Rb$_2$PbSnO$_3$ [R3m] by r2SCAN with spin-orbit coupling => single-axis spin fraction at the valence band edge in r²SCAN 50 %, valley splitting at the valence band maximum (r2SCAN) 0.000 meV